First-principles data

- HfZrP2Cl2, two-dimensional structure: HSE06@PBE calculated bandgap energy 2.78 eV
- TaSnTe4, two-dimensional structure, both in-plane lattice constants changed by +3%: r2SCAN vacuum work function 5.25 eV
- Sn2SSe (R-3m), constrained to the Pb2SSe lattice: PBE elastic stiffness constant C44 31.71 GPa, ν_VRH 0.214, vL (polycrystal) 3.720 km s⁻¹, polycrystalline transverse sound velocity 2.243 km s⁻¹, Debye temperature from elastic constants 241.6 K
- ZnSnO2 (P4mm): LDA mean atomic volume 15.6 A^3/atom